Within PBE, AgCuO (space group Cmcm) is found to have a calculated E$_{g}$ of 0.70 eV.
Within PET-OMat-S (machine-learned potential), Cr3Fe3Ge2 (space group Amm2) is found to have a mean atomic volume of 12.3 Å3/atom.
rhombohedral InBAsBi (space group R3m) was studied in PBE, where its mean atomic volume equals 25.4 Å3/atom.
Within LDA, trigonal Hf$_{4}$Nb (space group P$\bar{3}$m1) (at 2 GPa) is found to have a ΔV/V$_{0}$ of -1.518 %.
tetragonal ordered InP$_{0.5}$As$_{0.5}$ (space group P$\bar{4}$m2) (-1% uniaxial strain parallel to [001]) was studied in LDA, where its mean atomic volume equals 26.2 Å3/atom.
orthorhombic Fe$_{3}$Ni$_{3}$AlSb (space group Amm2) (+0.75% isotropic strain within the (001) plane) was studied in PBEsol, where its mean density of states in a window of roughly ±0.2 eV centred on E$_{F}$ equals 0.815 states/eV per atom, its spin polarisation in the vicinity of the Fermi level equals -33.43 %, its maximum local spin moment equals 2.016 Bohr magnetons, its energy relative to the unstrained structure equals 1.349 meV atom⁻¹ and its average in-plane stress (tensile positive) equals 2.351 GPa.
SnSiO4 (space group Pmma) was studied in PBEsol (remark: doubtful), where its directionally averaged hole effective mass (harmonic mean) equals 1.657 m0.
hexagonal ordered GaTe$_{0.5}$Se$_{0.5}$ (space group P$\bar{6}$m2) (-1.6% uniaxial strain parallel to [1$\bar{1}$00]) was studied in PBE+D3(BJ), where its mean ε$_{trans}$ equals 0.367 %.
hexagonal NbP (space group P6$_{3}$/mmc) was studied in PET-OMAD-S (machine-learned potential) (remark: doubtful: it relaxed to a cell whose proportions differ from the given one's by over 8%), where its mean atomic volume equals 15.8 Å3/atom.
Within PBE, tetragonal Pb$_{2}$ZrNbO$_{6}$ (space group P4/mmm) is found to have a mean density of states in a window of roughly ±0.2 eV centred on E$_{F}$ of 0.328 states/eV per atom.
MoCo (space group R-3m) (-1.5% biaxial strain in the (0001) plane) was studied in PBE, where its lattice strain perpendicular to the (0001) planes equals 0.767 %.
Within PBE+D3(BJ), monoclinic ordered Hf$_{0.5}$Ti$_{0.5}$Se$_{2}$ (space group C2/m) (-2.25% biaxial (001) strain at constant perpendicular cell length) is found to have a mean density of states in a window of roughly ±0.2 eV centred on E$_{F}$ of 0.224 states/eV per atom, an energy relative to the unstrained structure of 7.623 meV atom⁻¹ and an average in-plane stress (tensile positive) of -2.433 GPa.